DFT results

DD-PBE0 on HSE06 geometries predicts that Cu on Y's site in cubic Y2O3 [Ia-3] (charge -1, spin 1/2, on the Y site with 6 O at a mean 2.28 Å, about C1 symmetry, nucleus: Y with 6 O at 2.24 to 2.32 Å, 3.29 Å from the atom with the most spin) (remark: hardly checked against measurements for such a metal; the isotropic part lacks core polarization) has a ⁸⁹Y Fermi contact coupling a_iso of 1.14 MHz and a ⁸⁹Y uniaxial hyperfine constant (A∥ − a_iso)/2 of -0.12 MHz.